r²SCAN+SOC run on VIr (No. 51), on the lattice of CrIr finished: DOS within ~0.2 eV of E_F = 1.159 states/eV per atom, mean Fermi speed = 2.907 10⁵ m/s
DFT (PBEsol) run on MnCoPtAl (F-43m) finished: elastic Debye temperature θ_D = 395.6 K
r2SCAN meta-GGA run on HfTiMnCo (No. 99) finished: DOS within ~0.2 eV of E_F = 0.431 states/eV per atom, mean Fermi speed = 3.121 10⁵ m/s
HISS run on NbAl2Mn3 (No. 123) finished: volume per atom = 17 Å^3/atom
DFT (PBEsol) run on SrIn2PbCl6 (No. 146) finished: volume per atom = 33 Å^3/atom
r2SCAN meta-GGA run on Sr3CaAu4Sb4 (No. 42) finished: D_calc = 7.768 g/cm³, mean nearest-neighbour distance = 2.949 Å, cell length a = 8.991 Å, cell parameter along the b axis = 9.308 Å, cell length c = 16.12 Å, average distance between Sr and its 12 nearest neighbours = 3.506 Å
HSE06 hybrid DFT run on NaSrLaBr6 (No. 143) finished: calculated band gap = 5.2 eV
r2SCAN meta-GGA run on ZrNbF6 (No. 225) finished: volume per atom = 18 Å^3/atom